Calculated properties

Sr2BaCd3Pb2Te8 [C2/m] was studied in SevenNet-l3i5 (machine-learned potential), where its shear modulus (Hill average) equals 10.98 GPa, its Young's modulus (Hill average) equals 29.82 GPa, its highest zone-centre vibration of the computed cell equals 119.6 cm⁻¹, its Poisson's ratio (Hill average) equals 0.357, its longitudinal speed of sound in a polycrystal equals 2.816 km/s and its transverse speed of sound in a polycrystal equals 1.327 km/s.

Within PET-OMat-S (machine-learned potential), MnCo2Bi3S6 [C2/m] is found to have a shear modulus (Hill average) of 23.77 GPa, a Young's modulus (Hill average) of 64.82 GPa, a highest zone-centre vibration of the computed cell of 347.1 cm⁻¹, an energy of mixing from MnBiS2 and CoBiS2 in the R-3m structure of 3.285 meV/atom, a Poisson's ratio (Hill average) of 0.364 and a longitudinal speed of sound in a polycrystal of 4.072 km/s.

ScZrIrAg [F-43m] was studied in PET-MAD-S 1.6 (machine-learned potential), where its shear modulus (Hill average) equals 37.03 GPa, its Young's modulus (Hill average) equals 101.6 GPa, its elastic constant C11 equals 177.9 GPa, its elastic constant C12 equals 110.4 GPa, its elastic constant C44 equals 39.37 GPa and its Poisson's ratio (Hill average) equals 0.372.

SrNi2Si2N [I4/mmm] was studied in PET-OMat-S (machine-learned potential), where its shear modulus (Hill average) equals 55.17 GPa, its Young's modulus (Hill average) equals 144.0 GPa, its elastic constant C11 equals 175.2 GPa, its elastic constant C12 equals 70.91 GPa, its elastic constant C13 equals 92.73 GPa and its elastic constant C33 equals 285.1 GPa.

Within MACE-MPA-0+D3(BJ) (machine-learned potential), U2S3OCl4 [R3m] is found to have a shear modulus (Hill average) of 12.79 GPa, a Young's modulus (Hill average) of 31.89 GPa, a highest zone-centre vibration of the computed cell of 932.2 cm⁻¹ and a Poisson's ratio (Hill average) of 0.247.

Within GGA-PBEsol, RbCdSbBr6 [P312] is found to have a shear modulus (Hill average) of 4.35 GPa, a Young's modulus (Hill average) of 11.62 GPa, an elastic constant C11 of 24.80 GPa, an elastic constant C12 of 14.08 GPa, an elastic constant C13 of 9.32 GPa and an elastic constant C33 of 10.00 GPa.

Within SevenNet-l3i5 (machine-learned potential), BaInAlTe4 [P4/nbm] is found to have a shear modulus (Hill average) of 9.21 GPa, a Young's modulus (Hill average) of 24.26 GPa, an elastic constant C11 of 31.66 GPa, an elastic constant C12 of 16.59 GPa, an elastic constant C13 of 14.41 GPa and an elastic constant C33 of 46.44 GPa.

Within PET-OMat-S (machine-learned potential), ZrNb3C2N2 [P4/mmm] is found to have a shear modulus (Hill average) of 146.2 GPa, a Young's modulus (Hill average) of 371.5 GPa, an elastic constant C11 of 469.3 GPa, an elastic constant C12 of 243.1 GPa, an elastic constant C13 of 123.7 GPa and an elastic constant C33 of 511.0 GPa.